## Ca2AuAg (Fm-3m, cubic), neutral missing gold atom, supercell size: 32 atoms, reference: pure elements
GGA-PBEsol results
formation energy: 1.71 eV

## Ag4TiTe4 (I-42m, tetragonal), substitutional hafnium impurity at the titanium site, substituted fraction x = 1/4
GGA-PBEsol results
substitutional energy: -0.31 eV

## AuCu5Sn4 (P1), neutral Cu vacancy (next to 2 Au, 3 Cu and 5 Sn), 30-atom cell
GGA-PBEsol results
DOS within ~0.4 eV of E_F: 0.338 states/eV per atom

## Cr3Si-type Mo3Pt, substitutional lithium impurity at the platinum site, substituted fraction x = 1/8
PET-OMat-S (machine-learned potential) results
substitutional energy: 1.74 eV

## ScAl2Si2 (P-3m1, trigonal)
r²SCAN results
DOS within ~0.2 eV of E_F: 0.346 states/eV per atom

## Ga5AlSb6 (Pmm2, orthorhombic), substitutional lead impurity at the aluminum site, substituted fraction x = 1/4
r²SCAN results
remark: doubtful: the k-mesh, or the interpolation on it, may be too coarse
average nearest-neighbor distance at the 4-coordinate dopant site: 2.907 Å

## ScCuSe2 (C2/m, monoclinic)
r²SCAN+SOC results
remark: doubtful: it includes the strain energy of another functional's geometry
formation energy: -1.30 eV atom⁻¹

## NbCoNiAl (F-43m), neutral Al-on-Ni antisite, 32-atom cell, from the pure elements
HSE results
remark: doubtful: it includes the strain energy of another functional's geometry
formation energy: 1.43 eV

## Ir4CuAl5 (P4/mmm, tetragonal), (110) facet, 6.3 Å thick
r²SCAN results
E_surf: 1.99 J/m²

## MgCd2O3 (Cc, monoclinic), (010) facet, 15.6 Å thick
r²SCAN results
calculated bandgap: 1.27 eV

## In5GaP5As (Cm), Se substituting for P (site 5 of 5), 1 in 15
MACE-MPA-0 (machine-learned potential) results
substitutional energy: -0.29 eV

## Y3NiAl3 (P-1, triclinic), neutral nickel self-interstitial, supercell size: 28 atoms, reference: pure elements
r²SCAN results
formation energy: 0.15 eV

## CsAg2Br2Cl (Ama2, orthorhombic)
r²SCAN results
m_e*: 0.40 mₑ

## CsVCl6 (C2/m, monoclinic), (010) facet, 10.3 Å thick
HSE03 results
ionization potential (IP): 7.83 eV

## TiSi4TaC6 (P3m1, trigonal), neutral missing carbon atom (site 6 of 6), 48 atoms per supercell
r²SCAN results
DOS within ~0.4 eV of E_F: 0.164 states/eV per atom

## Ba3Ti2S7 (I4/mmm, tetragonal), neutral missing barium atom (12-fold site), 24 atoms per supercell
r²SCAN results
average outward displacement of the defect's nearest neighbors: -0.014 Å
max. displacement of host atoms: 0.072 Å

## Fe2PtNi4 (Cm, monoclinic), (010) facet, 6.4 Å thick
GGA-PBEsol results
DOS within ~0.2 eV of E_F: 1.038 states/eV per atom
spin polarization near E_F: -64.25 %
maximum atom-resolved spin moment: 3.055 μB

## Mg2BiPO6 (Cmcm, orthorhombic)
HSE results
formation energy: -2.42 eV atom⁻¹

## Mg4NbPd5 (P4/mmm, tetragonal), (101) facet, 8.7 Å thick
r²SCAN results
calculated bandgap: 0.00 eV

## InGa3PSb3 (Amm2, orthorhombic), substitutional bismuth impurity at the antimony site (next to 3 Ga and 1 In), substituted fraction x = 1/12
HSE results
calculated widest DOS gap near the Fermi level E_F: 0.475 eV
calculated HOMO-LUMO energy gap ΔE_HL: 0.475 eV

## Mg3CdZn2O6 (C222), neutral Zn vacancy, 48-atom cell
BLYP+D3 results
total spin moment m_s of the cell: 2 μB
maximum atom-resolved spin moment: 0.430 μB

## elemental gallium (Cmcm, orthorhombic), (010) facet, 16.0 Å thick
WC results
DOS within ~0.2 eV of E_F: 0.391 states/eV per atom

## Ta3V2S8 (C2/m)
HSE results
total magnetic moment per atom: 0.23 Bohr magnetons per atom

## ScInSe2 (R3m, rhombohedral), substitutional arsenic impurity at the selenium site (site 1 of 2), substituted fraction x = 1/26
PET-MAD-S 1.6 (machine-learned potential) results
substitutional energy: 1.37 eV

## Ta2VRu5 (Pbam, orthorhombic), substitutional titanium impurity at the vanadium site, substituted fraction x = 1/4
LDA results
DOS within ~0.4 eV of E_F: 0.598 states/eV per atom

## TiWCu (P4/nmm, tetragonal), (100) facet, 7.8 Å thick
r²SCAN results
average distance from each atom to its closest neighbor: 2.574 Å
height difference between the highest and lowest nuclei in the film: 6.157 Å
smallest interatomic separation: 2.482 Å

## Ta5Mo4Pt (P4/mmm, tetragonal), (101) facet, 12.6 Å thick
r²SCAN results
remark: doubtful: the cells may differ in a second way, such as a distortion that only some of them made, so their differences needn't come from the stated change
average distance from each atom to its closest neighbor: 2.688 Å
smallest interatomic separation: 2.590 Å

## Mo2Ni (I4/mcm, tetragonal)
r²SCAN results
DOS within ~0.2 eV of E_F: 0.980 states/eV per atom

## Co3Ni5 (Cmmm, orthorhombic), substitutional platinum impurity at the nickel site (site 3 of 3), substituted fraction x = 1/20
r²SCAN results
DOS within ~0.4 eV of E_F: 0.904 states/eV per atom
spin polarization near E_F: -69.81 %
total spin moment m_s of the cell: 36.98 μB
maximum atom-resolved spin moment: 2.029 μB

## Ba3Ru2O7 (I4/mmm, tetragonal), neutral missing barium atom (9-fold site), supercell size: 24 atoms, reference: pure elements
r²SCAN results
formation energy: 5.83 eV

## Tl2ReCl6 (Fm-3m, cubic), substitutional zinc impurity at the thallium site, substituted fraction x = 1/8
GW (G₀W₀@r²SCAN) results
remark: not the ground state; doubtful: the cell's symmetry or starting geometry may have kept it from a lower structure
calculated widest DOS gap near the Fermi level E_F: 1.100 eV
calculated HOMO-LUMO energy gap ΔE_HL: 1.100 eV

## TaSn3SSe7 (Pm), sheet, 2 layers
optB88-vdW results
energy of cleavage: 0.36 J/m²